r2SCAN+rVV10 predicts that an unsupported (111) nanosheet comprising 5 cationic layers of m-Hf0.5Zr0.5O2 (P21/c) (Hf and Zr in alternate planes, with 5 H2O taken up on each face per 49 Å² cell) (remark: not checked against measurements) has a diagonal component of the surface stress tensor along the 7.29 Å cell edge (tension positive) of 0.15 N/m, an in-plane surface stress normal to the 7.29 Å lattice vector (positive = tensile) of -0.88 N/m and a magnitude of the surface stress f_xy (x along the 7.29 Å cell edge) of 0.70 N/m.